Calculated properties

At the r²SCAN with independent particles and HSE06's gap, at 589 nm level, CaFe2O4-type strontium yttrium oxide (gap: HSE06, wavelength: 589, thickness: 500) shows a refractive index at 589 nm, if that lies below the direct gap of 1.934 and a birefringence at 589 nm, if that lies below the direct gap of 0.037. At the r²SCAN with independent particles and HSE06's gap, at 589 nm level, GeSe2 [Fdd2] (gap: HSE06, wavelength: 589, thickness: 500) shows a refractive index at 589 nm, if that lies below the direct gap of 2.80 and a birefringence at 589 nm, if that lies below the direct gap of 0.096. At the r²SCAN with independent particles and G0W0's gap, at 589 nm level, wurtzite zinc(II) sulfide [P6$_{3}$mc] (gap: G0W0, wavelength: 589, thickness: 500) shows a refractive index at 589 nm, if that lies below the direct gap of 2.32 and a birefringence at 589 nm, if that lies below the direct gap of 0.017. At the r²SCAN with independent particles and r²SCAN0's gap, at 589 nm level, Zn2AuF5 [Cmcm] (gap: own, wavelength: 589, thickness: 500) shows a refractive index at 589 nm, if that lies below the direct gap of 1.65 and a birefringence at 589 nm, if that lies below the direct gap of 0.007. At the r²SCAN+rVV10 with independent particles and HSE06's gap, at 589 nm level, BaTi2O5 [C2] (gap: HSE06, wavelength: 589, thickness: 500) shows a refractive index at 589 nm, if that lies below the direct gap of 2.23 and a birefringence at 589 nm, if that lies below the direct gap of 0.010. At the r²SCAN with independent particles and G0W0's gap, at 589 nm level, Hg2WO4 [C2/c] (gap: G0W0, wavelength: 589, thickness: 500) shows a refractive index at 589 nm, if that lies below the direct gap of 2.38 and a birefringence at 589 nm, if that lies below the direct gap of 0.467.